First-principles data

When Be1 Cd4 Te5 [I-4] (temperature: 300, grain: 20, mass of: Cd, mass: 24.3) is calculated with Boltzmann equation in r²SCAN, with Cd's mass set to 24.3, the coherence fraction κC/(κP + κC) at 300 K from r2SCAN BTE calculations with one element's mass modified is 1.28 %, the 4-phonon to total scattering rate ratio τ_4ph⁻¹/τ_tot⁻¹ for heat-carrying modes with one element's mass rescaled (phonon BTE, r2SCAN, 300 K) is 15.6 %, the phonon mean free path at 50% cumulative lattice thermal conductivity at 300 K (BTE, r2SCAN, one element's mass changed) is 206.1 nm, the κph,a (300 K, r2SCAN BTE, modified mass for one atomic species) is 7.35 W m-1 K-1, the b-direction κph at 300 K from the Peierls–Boltzmann equation at the r²SCAN level, with one element assigned a different atomic mass is 7.35 W m-1 K-1 and the lattice thermal conductivity along the c axis at 300 K (BTE, r2SCAN, one element's mass modified) is 6.55 W m-1 K-1.
When La2 O7 Sn2 [Fd-3m] (temperature: 300, mass of: La, mass: 175.0) is calculated with Boltzmann equation in PET-MAD, on a structure that the potential relaxed and DFT didn't, with La's mass set to 175, the relative coherence contribution to the lattice thermal conductivity at 300 K (BTE, machine-learned potential, mass of one element modified) is 8.81 %, the relative contribution of four-phonon processes to the scattering of heat-carrying modes at 300 K, from the Boltzmann transport equation with a machine-learned potential and one element's atomic mass modified is 10.1 %, the phonon mean free path at 50% cumulative lattice thermal conductivity at 300 K (BTE, machine-learning potential, one element's mass changed) is 35.7 nm, the κ_lat(300 K) along the a axis from the BTE with MLIP force constants and mass substitution on one element is 5.31 W m-1 K-1, the lattice thermal conductivity along the b axis at 300 K from the Boltzmann transport equation using a machine-learning potential with the atomic mass of one element changed is 5.31 W m-1 K-1 and the MLIP-based κph parallel to c at 300 K from the Peierls–Boltzmann equation, with one element assigned a different atomic mass is 5.31 W m-1 K-1.